First-principles data

SrKCO3F (space group P-6m2, No. 187), +1.5% uniaxial strain parallel to [0001] | DFT-LDA | E_strain 1.352 meV per atom | uniaxial stress (+ tensile, − compressive) 1.883 GPa